Computed values

1. c-TiS₂, rhodium substitutional on titanium, 1 out of 16: DFT-r2SCAN lattice parameter along the a axis 9.783 Å, average distance from the dopant site to its 6 nearest neighbors 2.414 Å, lattice volume change on a per-atom basis -0.831 %